DFT results

| Formula | Symmetry | System | Method | Remark | Result |
|---|---|---|---|---|---|
| Fe4Co5 | I4/mmm | (100) surface, 8.4 Å film | r2SCAN+rVV10 | - | work function 3.91 eV |
| Cs3K2LiBi2 | No. 166 | - | rev-vdW-DF2 | - | bulk modulus 11 GPa |
| Mg2La3Al7 | No. 166 | neutral vacant lanthanum site (20-fold site), pure-element reservoirs, 48-atom supercell | r2SCAN+SOC | doubtful: it includes the strain energy of another functional's geometry | formation energy 2.22 eV |
| HfZrGe2 | R-3m | neutral Hf-on-Zr antisite, 28-atom cell | DFT (r2SCAN) | - | density of states within about 0.4 eV of the Fermi level 0.222 states/eV per atom |
| Mg5AgIn4 | No. 123 | - | DFT-PBEsol | - | bulk modulus 48 GPa |
| CaRh2GaGe | No. 129 | (100) slab, 6.2 Å thick film | vdW-DF | - | density of states within about 0.2 eV of the Fermi level 0.443 states/eV per atom |
| PtPd5 | No. 12 | (100) slab, 4.5 Å thick film | DFT-PBEsol | - | surface energy 1.72 J/m2 |
| Y2ScZn | No. 99 | (110) slab, 4.8 Å thick film | HISS | - | work function 3.05 eV |
| GdInO3 | Pnma | - | hybrid DFT (HSE06) | - | largest spin moment on one atom 6.926 μB |
| CsClF6 | No. 148 | neutral interstitial fluorine, calculated in a cell of 24 atoms | RS-DDH | - | computed widest gap near the Fermi level 6.209 eV; computed gap between filled and empty levels 6.209 eV; net spin moment of the cell 1 μB; largest spin moment on one atom 0.505 μB |
| Ca3Cu7Ga2 | No. 12 | gallium-site silicon, 1 out of 6 | r2SCAN+SOC | - | density of states within about 0.4 eV of the Fermi level 0.444 states/eV per atom |
| YGa3Al2 | No. 164 | (10-10) slab, 7.8 Å thick film | DFT-PBEsol | - | density of states within about 0.2 eV of the Fermi level 0.389 states/eV per atom |
| TiHf2TaSe8 | No. 10 | - | DFT (LDA) | - | density of states within about 0.4 eV of the Fermi level 0.390 states/eV per atom |
| K2Ag2TiSe4 | C222 | - | DFT (r2SCAN) | - | lattice constant a 6.130 Å; lattice constant b 13.49 Å; lattice constant c 6.094 Å |
| Zr2AuAg | I4/mmm | (100) surface, 10.6 Å film | WC | doubtful: it includes the strain energy of another functional's geometry | surface energy 1.62 J/m2 |
| Y2MnSe4 | No. 141 | selenium-site sulfur, 1 out of 16 | PBEsol+DMFT | - | largest lasting moment of a d shell in the paramagnet 4.833 μB; largest instantaneous moment of a d shell 4.850 μB |
| Ti2VC | No. 194 | - | r2SCAN+rVV10 | - | volume 13.2 Å³/atom |
| HfTi4C2N3 | No. 12 | - | PET-OMAD-S (machine-learned potential) | - | lowest optical phonon at the zone centre (negative if imaginary) 190.8 cm⁻¹ |
| In3Ga3P2As4 | No. 1 | arsenic-site sulfur (site 3 of 4), 1 out of 8 | DFT (LDA) | - | computed gap between filled and empty levels 0.000 eV |
| SrS2 | No. 15 | - | DFT-PBEsol | - | volume 24.5 Å³/atom |
| HfTaMn2 | No. 123 | (110) slab, 4.3 Å thick film | BEEF-vdW | - | density of states within about 0.2 eV of the Fermi level 1.295 states/eV per atom; spin polarisation near the Fermi level -42.23 %; largest spin moment on one atom 1.783 μB |
| RbScTe2 | R-3m | Bi substituting for Te, 1 in 14 | DFT (r2SCAN) | - | lattice constant a 4.308 Å; lattice constant c 25.63 Å; change in volume per atom -0.012 % |
| WCo2Al | P4/mmm | (110) surface, 9.6 Å film | DFT (LDA) | - | computed band gap 0.00 eV |
| Ba2SrZn | No. 123 | neutral interstitial zinc, calculated in a cell of 32 atoms | DFT (r2SCAN) | - | largest shift of a host atom 0.140 Å |